amorphous InGaZnO4, O atom (bonded to 1 In, 1 Ga and 1 Zn; to 1 In, 2 Ga and 1 Zn without the defect; 2.74 Å from the defect) at an O vacancy (charge +2; the missing O was bonded to 1 Ga and 2 Zn; nearest metals Zn at 2.0 Å, Zn at 2.0 Å, Ga at 2.6 Å, Ga at 2.9 Å and In at 3.7 Å)
functional: DFT-r2SCAN
remark: such values missed their lab check; a learned potential made the glass; includes a lasting rearrangement of the glass
¹⁷O NMR quadrupolar coupling parameter C_Q: 4.20 MHz
EFG asymmetry parameter η: 0.34